DFT results

crystal & symmetry & case & theory & result \\
\hline
Nb$_{2}$AlSb$_{3}$ & P-4m2 & neutral helium interstitial defect, 24-atom simulation cell & r2SCAN+SOC & density of states within about 0.4 eV of the Fermi level 0.240 states/eV per atom \\
TaNbMoP$_{3}$ & Amm2 & - & TASK & density of states within about 0.2 eV of the Fermi level 0.269 states/eV per atom \\
Nb$_{2}$Rh$_{9}$Zn & P4/mmm & - & DFT-LDA & density of states within about 0.4 eV of the Fermi level 0.880 states/eV per atom \\
PtNi2Ga & I-4m2 & neutral Ga-on-Pt antisite, 32-atom cell & rev-vdW-DF2 & density of states within about 0.4 eV of the Fermi level 0.978 states/eV per atom \\
AgCuAl & P2$_{1}$/m & - & EAM (force field) & volume 15.5 Å³/atom \\
Ca$_{4}$GeS$_{5}$ & - & (100)-oriented film, thickness: approx. 9 Å, indexing: ordered cell, substitution: Zn for outermost Ca & HSE & calculated band gap 3.04 eV \\
NbFeRh6 & P4/mmm & Ni substituting for Fe, 1 in 4 & r2SCAN+rVV10 & density of states within about 0.4 eV of the Fermi level 0.833 states/eV per atom; spin polarisation near the Fermi level -3.52 %; net spin moment of the cell 13.78 μB; largest spin moment on one atom 3.453 μB \\
WOCl4 & I4 & Ta substituting for W, 1 in 5 & r2SCAN+rVV10 & lattice constant a 8.446 Å; lattice constant c 3.885 Å; mean distance from the doped site to its nearest neighbour 1.806 Å; change in volume per atom 0.742 % \\